[r2SCAN] VNbC2 [R-3m]: volume = 10 Å³/atom
[r2SCAN] Be2Co3Si [P-3m1]: volume = 9 Å³/atom
[r2SCAN] Al19Ti3Zr2Sc4 [Pmmm]: volume = 17 Å³/atom
[r2SCAN] Sr5Si2IF [I4/mcm]: volume = 33 Å³/atom
[r2SCAN] Al3Mo2Si [P3_112]: volume = 15 Å³/atom
[HSE06] Sr7Sn23Sb2O32 [P1], no spin: volume = 19 Å³/atom
[r2SCAN] Ta3Ru4Cd2 [I4/mmm]: volume = 17 Å³/atom
[r2SCAN] SnPt2Pd4Si2 [Pm]: volume = 15 Å³/atom